compound	symmetry	method	remark	formation energy [eV per atom]
orthorhombic Cs2PdF3Br	#38	HSE06	-	-2.1
rhombohedral Ba2Pd6SiAs	#166	HSE06	-	-0.9
trigonal HfNb2Si2C5	#156	WC	doubtful: it includes the strain energy of another functional's geometry	0.0
monoclinic Pt3Ni5Ge3Si5	#8	r2SCAN+rVV10	doubtful: it includes the strain energy of another functional's geometry	-0.5
tetragonal Sr3HfFe2O9	#123	r2SCAN	-	-2.7
tetragonal Ba4SnBr10	#87	r2SCAN	-	-2.3
cubic Li6PO5Br	#216	vdW-DF	-	-2.3
monoclinic ordered InSbSe1.5Te1.5	#10	r2SCAN+D4	doubtful: it includes the strain energy of another functional's geometry	-0.3
Ga2Al2SbAs3	P3m1	PBEsol	-	-0.3
triclinic BeNa2SiTeSe3	#1	HSE06	doubtful: it includes the strain energy of another functional's geometry	-0.8
orthorhombic CoMnO2F2	#65	r2SCAN	not the ground state; doubtful: it includes the strain energy of another functional's geometry	-2.0
hexagonal ordered Zr2CTe0.5Se0.5	#187	N12	-	-1.1